DFT results

Formula, Space group, System, Method, Remark, Result
ScNi4Cu, F-43m, at 6 GPa, PBEsol, -, mean atomic volume 11.7 Å3/atom
Al2As3In2P, C2/m, -, SOGGA, -, mean atomic volume 19.5 Å3/atom
lead tantalum oxide Pb4Ta2O9, P63/m, -, r2SCAN, without LO-TO splitting, maximum zone-center phonon frequency (no LO-TO splitting) 794 1/cm
W2Rh intermetallic, Fd-3m, -, HISS, -, mean atomic volume 15.8 Å3/atom
silver nickel telluride AgNiTe2, R-3m, -, r2SCAN+rVV10, -, density of states within about 0.2 eV of the Fermi energy 0.585 states/eV per atom; mean magnitude of the group velocity on the Fermi surface 5.716 10⁵ m/s
AsCu2In4SbTe4, C222, -, LDA, -, mean atomic volume 29.7 Å3/atom
BeMg4Se2Te3, Imm2, -, HSE06, -, mean atomic volume 28.3 Å3/atom
TaVIr6Al4 intermetallic, I4/mmm, -, PET-MAD-S 1.6 (machine-learned potential), -, "speed of sound (shear waves, polycrystal) 2.913 km s⁻¹; elastic-constant Debye temperature T_D 400.1 K"
sodium lithium sulfide NaLiS, P4/nmm, -, LAK, -, enthalpy of formation -1.43 eV/atom
AlAs2Ga5P4, P3m1, +1% uniaxial strain along [11-20], r2SCAN, -, mean atomic volume 21.5 Å3/atom
CdHg2SeTe2, Cm, -, r2SCAN, -, enthalpy of formation -0.34 eV/atom
AlAsGaIn2Sb3, P1, +2% biaxial strain in the (001) plane, r2SCAN, -, distance from Al to its farthest first-shell neighbor 2.703 Å; ε_zz (z normal to the (001) plane) -2.015 %
Mg2MnHf3Ir6 intermetallic, Immm, -, BEEF-vdW, -, net magnetization 0.41 Bohr magnetons per atom
LiZn2GaS4, I-42m, at 5 GPa, r2SCAN, -, volume change -6.603 %
Ac4BrClN2O2, Cm, -, HSE12, doubtful: it includes the strain energy of another functional's geometry, mixing enthalpy with respect to P3m1 Ac2NOCl and P3m1 Ac2NOBr 3.382 meV atom⁻¹
barium zirconium tin oxide Ba2ZrSnO6, Fm-3m, at 3 GPa, PBEsol, -, lowest zone-center optical phonon frequency (negative if imaginary) 19.19 1/cm; average high-frequency dielectric constant 4.667; zero-frequency electronic refractive index (directional average) 2.160; refractive index difference n_e − n_o 0.000
AsBiPSbSc4, P2/m, -, r2SCAN, -, density of states within about 0.4 eV of the Fermi energy 0.226 states/eV per atom; highest Γ-point phonon frequency of the simulation cell 285.2 1/cm; mixing enthalpy with respect to P2/m Sc4PAsSb2 and P2/m Sc4PAsBi2 -1.441 meV atom⁻¹
MgZrIrAl intermetallic, F-43m, -, DD-RSH-CAM, -, calculated smallest direct gap 1.750 eV
GeO8Si2Sn, P2/m, -, PBEsol, -, enthalpy of formation -2.17 eV/atom
MoAl intermetallic, Fd-3m, -, PBEsol, -, "Voigt-Reuss-Hill Poisson ratio ν_VRH 0.360; polycrystalline longitudinal sound velocity 6.318 km s⁻¹; speed of sound (shear waves, polycrystal) 2.954 km s⁻¹; elastic-constant Debye temperature T_D 403.9 K"
Nb2Fe intermetallic, P-3m1, -, HSE12s, "doubtful: a missing or small moment may come from starting with too little spin, or none; without LO-TO splitting", maximum zone-center phonon frequency (no LO-TO splitting) 259 1/cm
tantalum titanium carbide TaTi3C4, Cmmm, -, LAK, -, density of states within about 0.2 eV of the Fermi energy 0.202 states/eV per atom
Ti4Ru intermetallic, I4/m, -, PBEsol, without LO-TO splitting, maximum zone-center phonon frequency (no LO-TO splitting) 288 1/cm
CN5Zr6, P-3m1, -, vdW-DF-cx, -, density of states within about 0.4 eV of the Fermi energy 0.304 states/eV per atom